{"formula": "monoclinic O6SbSr2Tl", "sg": "P21/c, No. 14", "xc": "DFT (r2SCAN)", "calculated band gap [eV]": 1.65}
{"formula": "Zr5FeSb3", "sg": "P63/mcm", "xc": "DFT (r2SCAN)", "remark": "metallic, and in good metals electrons carry most of the heat", "K/μ": 1.74, "longitudinal wave speed c_L [km s⁻¹]": 5.21, "v_t [km s⁻¹]": 2.97, "average sound speed v_avg [km s⁻¹]": 3.30, "Debye characteristic temperature [K]": 357, "glass limit of κ_lat [W/m-K]": 0.82}
{"formula": "trigonal BaO8P2Sc", "sg": "P-3m1, No. 164", "xc": "DFT (r2SCAN)", "volume [Å^3/atom]": 14.9}
{"formula": "rhombohedral Ca3In2Pd7", "sg": "R-3m, No. 166", "xc": "DFT (r2SCAN)", "interband part of Im ε(ω) at a photon energy of 3 eV": 8.4, "interband part of Im ε(ω) at a photon energy of 5 eV": 4.7}
{"formula": "tetragonal AlAu4MgMn2", "sg": "P4/mmm, No. 123", "xc": "DFT (r2SCAN)", "bulk modulus B_0 [GPa]": 117}
{"formula": "Pa2SbN2", "sg": "I4/mmm", "xc": "hybrid DFT (HSE06)", "calculated band gap [eV]": 0.00}
{"formula": "hexagonal SbSc2Se", "sg": "P-6m2, No. 187", "xc": "DFT (r2SCAN)", "ρλ along the worst axis [×10⁻¹⁶ Ω m²]": 24.4}
{"formula": "hexagonal CoRu7", "sg": "P-6m2, No. 187", "xc": "DFT (r2SCAN)", "shear elastic modulus [GPa]": 173, "elastic modulus [GPa]": 439, "Poisson's ratio ν": 0.27, "volumetric mass density [g/cm^3]": 12.1, "inverse volume compressibility [GPa]": 313, "universal anisotropy index A^U": 0.06}